DFT results

When B on Si's site next to P on Si's site in 4H-SiC (P63mc) (4H polytype, charge 0, Cs symmetry) is calculated with RPBE at r2SCAN's lattice (remark: the defect has a further local mode, which wasn't calculated), the mean separation of the defect's phosphorus atom from 4 neighbouring carbon atoms is 1.831 Å and the mean separation of the defect's boron atom from 3 neighbouring carbon atoms is 1.743 Å.